Crystal & Symmetry & System & Method & Remark & Result \\
\hline
O vacancy with added 2 H near the interface of SiO2 on Si(001) (model 3) & - & a-SiO2 side of interface 1, d = 5.6 Å & r2SCAN & one site in one model; includes a wider rearrangement of the stack; the passivant doesn't stay bonded at the defect; its depth differs with its charge; not checked against measurements & binding energy (positive if bound) relative to 2 free H atoms (charge +2 before and after) 3.53 eV \\
indium on the hafnium site near the interface of a-HfO2 on a-In2O3 & - & at a depth of 2.2 Å in amorphous HfO2 from interface 1, 6-fold coordinated by O & HSE06 & one site in one model; involves a charge at which the stack's own anions bond to each other; this method missed its lab check & transition level above valence band of amorphous In2O3 (+1/-1) 1.49 eV; transition level below conduction band of amorphous In2O3 (+1/-1) 0.55 eV; transition level above valence band of amorphous HfO2 (+1/-1) 1.77 eV; transition level below conduction band of amorphous HfO2 (+1/-1) 3.78 eV \\
LiF(100) & - & ligand transfer F* + Si(CH3)3(OCH3) → OCH3* + SiF(CH3)3, which hands OCH3 to a top Li atom (originally bonded to 5 F), 1.18 nm² cell & RPBE//r2SCAN+rVV10 & not checked against measurements; a surface atom is also pulled from its site & reaction energy (from the separated reactants to the adsorbed products, before desorption) 2.08 eV \\
OH/H-terminated Si0.5Ge0.5(100) (OH on Si and H on Ge in each dimer, alternating sides of the row) & - & etch step (*GeH)(*Si)2Si(OH) + H2O(g) + H2O(g) → (*Si)2Si(OH)2 + *GeH2 + H2O(g) (H2O breaking the Si-Ge dimer bond, with a second H2O as the proton's relay), initial coordination shell of Si: O at 1.66 Å, two Si at 2.35 and 2.36 Å, Ge at 2.47 Å, rupture of the 2.47 Å bond, supercell area 1.22 nm² & r2SCAN+rVV10 & its k-points omit Γ, so the gap may be too wide; one random arrangement of the alloy & lowest unoccupied level of the slab (after the step, with any gaseous product gone, relative to vacuum) -3.26 eV \\
anatase TiO2(001) hydroxylated to 4.7 terminal OH per nm² & - & etch step *Ti + *OH + HCl(g) → *Ti-Cl + H2O(g) (HCl turning OH into H2O), 1.28 nm^2 surface supercell & r2SCAN+rVV10 & not checked against measurements & activation barrier (from the adsorbed state) 0.43 eV; transition-state energy (relative to the separated reactants) -0.10 eV; reverse barrier (from the adsorbed products) 0.46 eV \\
one added water molecule (whole or as two hydroxyls) in amorphous InGaZnO4 of low density (5.53 g/cm³) & - & at a site beside a void where it rests at charge 0 as two hydroxyls, with O bonded to Zn at 1.96 Å, Zn at 2.00 Å, Zn at 2.02 Å, and O bonded to Zn at 2.00 Å, In at 2.11 Å & DD-PBE0 & a learned potential made the glass; not checked against measurements, and a related check on crystals missed; one site in one model; includes a lasting rearrangement of the glass & energy as two hydroxyls less that as the whole molecule -1.24 eV \\
ordered Ga0.5Al0.5Sb & P-4m2, #115 & interstitial Cr, ordered phase of the alloy & r2SCAN+rVV10 & - & Bader charge of the Cr atom (defect charge +1) 0.68 e \\
zinc-blende ZnSe & F-43m & Li on Zn's site next to Li on Zn's site, charge 0, Cs symmetry & HSE06 at r2SCAN's lattice & - & mean distance from Li to 2 Se neighbours (for the defect's Li with the shorter distance to its nearest Se, 64-site cell, one k-point) 2.360 Å; mean distance from Li to 3 Se neighbours (for the defect's Li with the longer distance to its nearest Se, 64-site cell, one k-point) 2.424 Å \\
antiparallel bilayer of MgCl2 on GaS midway between AbbA BaC and AbbA CbA stacking & - & anion positions in capital letters, lowest plane first, strained to remove the lattice mismatch & r2SCAN+rVV10 & not checked against measurements & energy relative to AbbA BaC stacking 11.29 meV per unit cell; interlayer spacing between the facing atomic planes 3.279 Å; electrostatic potential step (vacuum above minus below) 81.8 mV \\
H-covered Ge(001)-2×1 & - & reaction GaCH3(g) + H* → GaH(CH3)* (insertion in a surface bond) at a surface Ge atom, periodic surface cell, 2.56 nm² & transition-state theory on ωB97M-V//r2SCAN+rVV10 & not checked against measurements; a lower path may exist & log10 of the rate of crossing the barrier in s⁻¹ (from the gas at 1 Torr, per free site, 300 °C) -3.9; log10 of the rate of crossing the barrier in s⁻¹ (from the gas at 1 Torr, per free site, 400 °C) -2.9; log10 of the rate of crossing the barrier in s⁻¹ (from the gas at 1 Torr, per free site, 500 °C) -2.2; log10 of the rate constant of crossing the barrier in s⁻¹ (from the adsorbed state, 300 °C) 4.0; log10 of the rate constant of crossing the barrier in s⁻¹ (from the adsorbed state, 400 °C) 5.2; log10 of the rate constant of crossing the barrier in s⁻¹ (from the adsorbed state, 500 °C) 6.1 \\
bare Pd(111) slab & - & C atom (in CH3; bonded to 3 H, and to Pd of the surface; one of 2 alike) of reacted InMe3 (split into CH3In (on Pd) and 2 × CH3 (on Pd)), at a coverage of 0.95/nm² & PBEsol ΔSCF on r2SCAN+rVV10 geometries & its lab check passed, but had no case like this; other products may be lower & core-level C 1s binding energy (from the Fermi level, calibrated to one measured line) 282.96 eV \\
AlSb (F-43m) with Ge on 6.25% of the Sb sites (1.1×10²¹ cm⁻³) & - & periodic array of neutral dopants, at the undoped r2SCAN+rVV10 lattice, no spin-orbit coupling & r2SCAN & not checked against measurements & dopant scattering potential for holes (rms matrix element times cell volume, between states 0.72 Å⁻¹ apart and 0.22 eV from the band edge) 49 eV Å³ \\
clean Cu2O(111) surface & - & C atom (in CH3AlCl; bonded to 3 H and Al) of reacted AlMe2Cl (split into CH3AlCl (on Cu and O) and CH3O (with O from the slab, with no bond to the surface)), at a coverage of 0.81/nm² & PBEsol ΔSCF on r2SCAN+rVV10 geometries & its lab check passed, but had no case like this; another termination may be more stable; the surface is metastable, as it has a lower form; other products may be lower & core-level C 1s binding energy (from the vacuum level of the adsorbate-free surface, calibrated to one measured line) 289.12 eV \\
bare Ir(111) & - & ordered monolayer of the alkyne C10H18 (R-C≡CH → RCC* + ½ H2, R = octyl), 3.93 molecules per nm², 1 per cell & optB88-vdW on rev-vdW-DF2 geometries & this kind of calculation missed its lab check; such changes were mostly too negative; noisy by about 0.05 eV & change in work function on coating -1.84 eV \\
β-phase Si3N4 (0001) surface with areal densities of 6.0 NH2/nm² and 6.0 NH/nm² & - & band of the C-C stretch of CH bonded to two C and Ru (the lower in wavenumber of 2 such; one mode per cell) at the reacting site after the step N-H* + RuCp2 → N-Ru(C5H5)* + CpH, supercell cross-section 1.5 nm² & PBEsol & such values missed their lab check in r2SCAN+rVV10; the product may have lower forms & harmonic wavenumber 1104 cm-1 \\
VN (vanadium nitride) & P-6m2, #187 & Sc atom occupying a vanadium lattice site, chemical potentials bounded by the elemental phases or spontaneous vacancy formation, competing compounds not considered & optB86b-vdW on r2SCAN geometries & not checked against measurements & solution energy (V-rich, Sc from bulk Sc) 1.03 eV; solution energy (N-rich, Sc from bulk Sc) -1.71 eV \\
h-BN & P6_3/mmc, #194 & Be atom occupying a B lattice site, at the measured lattice, charge -1, atom: B with 3 N at 1.40 to 1.47 Å, 2.5 Å from the defect & PBEsol ΔSCF on r2SCAN geometries & such values missed their lab check, which had only other elements & core-level B 1s binding-energy shift (relative to the perfect crystal) -1.36 eV \\
initially bare monoclinic HfO2(-111), after adsorbing 5.3 HCl per nm² & - & 1.31 nm² cell & RPBE//r2SCAN+rVV10 & a rebuilt layer, which a real surface needn't reach & shift of the vacuum level from the unmodified surface (against the potential deep in the slab) 0.86 eV \\
gaseous XeF2 & - & name: xenon difluoride & G0W0@ωB97X-D3(BJ)//ωB97X-D3(BJ) & not checked against measurements & binding energy of occupied level 2 (counted from the highest, with levels of like energy grouped) 13.7 eV; binding energy of occupied level 3 (counted from the highest, with levels of like energy grouped) 14.7 eV; binding energy of occupied level 4 (counted from the highest, with levels of like energy grouped) 16.0 eV; binding energy of occupied level 5 (counted from the highest, with levels of like energy grouped) 17.8 eV; binding energy of occupied level 6 (counted from the highest, with levels of like energy grouped) 26.5 eV; binding energy of occupied level 7 (counted from the highest, with levels of like energy grouped) 35.9 eV \\
beta-Ga2O3 & C2/m, #12 & F–Mg complex (F_O–Mg_Ga), charge +1, spin 1/2, on the O site with 3 Ga at a mean 1.91 Å and the Ga site with 6 O at a mean 2.00 Å, about C1 symmetry, nucleus: O with 2 Ga at 1.82 Å and 1 Mg at 1.96 Å, 2.84 Å from the atom with the most spin & r2SCAN on HSE06 geometries & - & quadrupole coupling eQVzz/h of ¹⁷O 4.94 MHz; net spin on the atom (in its Voronoi cell) 0.060 electrons \\
a regular Si atom (as a self-trapping site) near the interface of La-doped HfO2/SiO2 on Si(001) & - & 2.0 Å into the amorphous SiO2 from interface 4, the lower (001) face of Si against SiO2, at a site bonded to 4 O, Fermi level at the VBM of Si & HISS & one site in one model; not checked against measurements & formation energy from the neutral site as built (charge 0) 0.00 eV \\
single C adatom on bare CoSi2(111), ending in a Si-Co-Si trilayer & - & - & rev-vdW-DF2 & not checked against measurements & adsorption energy from the free atom (negative if bound) -6.273 eV \\
hydroxylated α-Al2O3(1-102) slab bearing 4.1 terminal and 4.1 bridged OH per square nanometer of surface & - & band of the O-H stretch of hydrogen-bonded OH bonded to three Al (the 2nd highest in wavenumber of 3 such; one mode per cell) at the reacting site after the step O-H* + SiMe3(NMe2) → O-SiMe3* + HNMe2, supercell cross-section 1.2 nm² & rev-vdW-DF2 & not checked against measurements; the product may have lower forms & infrared intensity (per cell, field normal to the surface) 75 km/mol \\
V_Ga near the interface of SiO2 with the (1-100) face of GaN & - & 3.4 Å into the GaN from interface 2, at a site bonded to 4 N, Fermi level at the VBM of GaN, against α-Ga & HISS & one site in one model; a hybrid's energy for a metal is a doubtful reference; not checked against measurements & formation energy (charge 0) 8.17 eV; formation energy (charge -1) 10.00 eV; formation energy (charge -2) 12.31 eV; formation energy (charge -3) 15.39 eV \\
bare W(110) & - & ordered monolayer of the thiol C6HF5S (R-SH → RS* + ½ H2, R = pentafluorophenyl), 2.83 molecules per nm², 1 per cell & BEEF-vdW on rev-vdW-DF2 geometries & not checked against measurements; a packing with broken molecules is lower, so the layer may not last & reaction energy per molecule (from the uncoated surface and the gas, negative if favourable) -2.27 eV \\
the reaction Mo(N(CH3)2)4* + H* → Mo(N(CH3)2)3* + HN(CH3)2* on Mo(321) precovered with 10.8 H per nm² & - & 1.67 nm² cell & optB88-vdW//rev-vdW-DF2 & the same calculation in rev-vdW-DF2 missed its lab check on clean surfaces' barriers; only an estimate, as no saddle converged & activation barrier from the separately adsorbed reactants 1.09 eV \\
Rh-Al compound RhAl & Pm-3m, #221 & dissolved Mg, chemical potentials bounded by the elemental phases or spontaneous vacancy formation, competing compounds not considered & RPBE on r2SCAN geometries & the same calculation in r2SCAN missed its lab check; this route is in doubt & equilibrium activation energy of diffusion by Rh vacancies, from its most stable site (Rh-rich) 8.59 eV; equilibrium activation energy of diffusion by Rh vacancies, from its most stable site (Al-rich) 3.83 eV \\
interstitial O near the interface of Al2O3 on cation-terminated In0.5Ga0.5As(001) & - & 0.8 Å into the In0.5Ga0.5As from interface 2, the lower cation-terminated (001) face of In0.5Ga0.5As against Al2O3, bonded to 1 As + 1 In at charge 0, bonded to 1 Ga + 2 In at charge -2 & HISS & one site in one model; shallow levels aren't counted & stable charge across the gap of In0.5Ga0.5As 0.00 e \\
indium zinc oxide (amorphous, 1 In per 1 Zn) & - & O atom (of a hydroxyl; neighbours Zn at 1.99 Å (which has 4 O), Zn at 2.02 Å (5 O), Zn at 2.08 Å (4 O); H at 0.985 Å; 0.99 Å from the defect) at interstitial H (charge -1; as a hydroxyl; nearest metals In at 2.2 Å, Zn at 2.3 Å, Zn at 2.3 Å, Zn at 2.5 Å and Zn at 2.8 Å) & LAK ΔSCF on r2SCAN geometries & a learned potential made the glass; it may ionize in a larger cell; metals trap two of the electrons, and in HSE06 such forms are almost never as stable as charge +1; without the cell's charged background, about 0.2 eV higher per unit of positive charge & core-level O 1s binding-energy shift (relative to its element's mean in the defect-free film) 1.62 eV \\
interstitial O in amorphous In-Zn oxide (In:Zn = 2:1) & - & at a site where it rests at charge 0 as a peroxide ion, with O bonded to In at 2.26 Å, In at 2.31 Å, In at 2.34 Å, and O bonded to In at 2.22 Å, In at 2.33 Å, Zn at 2.47 Å & r2SCAN & a learned potential made the glass; not checked against measurements, and a related check on crystals missed; a single hole may be bound too weakly; one site in one model; includes a lasting rearrangement of the glass & transition level below conduction band (0/-1) 0.45 eV; transition level above valence band (0/-1) 0.49 eV \\
hexagonal La2O3 & P-3m1 & Cu on La's site, charge +2, spin 1, about C1 symmetry, nucleus: La with 7 O at 2.29 to 2.70 Å, 2.69 Å from the atom with the most spin & HSE06 & a lower, rearranged state exists & net spin on the atom (in its Voronoi cell) 0.012 electrons; net s spin on the atom (in its PAW sphere) 0.001 electrons; net p spin on the atom (in its PAW sphere) 0.011 electrons; net d spin on the atom (in its PAW sphere) -0.003 electrons; net f spin on the atom (in its PAW sphere) 0.003 electrons \\
Ni2Si (nickel silicide) & Pnma, #62 & free-standing 0.64 nm diameter [100] nanowire, 15 atoms/cell, cell formula Ni10Si5, 300 K, I ∥ wire axis & r2SCAN & not checked against measurements; partly reconstructed from the ideal cut; magnetic here, unlike the bulk, perhaps spuriously; functionals differ widely on its moments & ballistic conductance 1.92 G₀; ballistic conductance per cross-sectional area 0.458 ×10¹⁵ S/m²; ratio to the bulk's ballistic conductance per area 0.674; ratio to the bulk's conductivity (at the same constant relaxation time) 0.453; share of the ballistic conductance in the majority spin channel 57 % \\